DFT results

BaSrTi<sub>2</sub>O<sub>6</sub> [#107], [001], [100] shear strain component = +3%; PBEsol; calculated energy gap: 2.08 eV; vs experimental value: Ba0.5Sr0.5TiO3 (alloy, Pm-3m): optical gap 3.96 eV (film)
ordered CdSe<sub>0.5</sub>Te<sub>0.5</sub> [#31], [001], [100] shear strain component = +6.75%; PBEsol; calculated energy gap: 0.29 eV
TiZr3S2Se6 [Pm]; PBE; calculated energy gap: 0.00 eV
CoAl [#10]; PBEsol; calculated energy gap: 0.00 eV; vs experimental value: CoAl (Pm-3m): band gap 0 eV (metallic, no gap)
Zn4SnSiO8 [I-4], -1% biaxial strain in the (110) plane; HSE06@PBE; calculated energy gap: 3.63 eV
ordered Si<sub>0.5</sub>Ge<sub>0.5</sub> [#166]; HSE03; calculated energy gap: 0.86 eV; vs experimental value: Si0.5Ge0.5 (alloy, amorphous): optical gap 1.43 eV (film, hydrogenated a-Si,Ge:H, about 50 at.% Ge, magnetron sputtered, Tauc plot)
Zr<sub>3</sub>Te<sub>2</sub>S [#155], biaxial ε<sub>∥</sub> = +1.6%, (0001) plane; r2SCAN; calculated energy gap: 0.00 eV
LuScTa<sub>2</sub>O<sub>8</sub> [#3]; rSCAN; calculated energy gap: 4.57 eV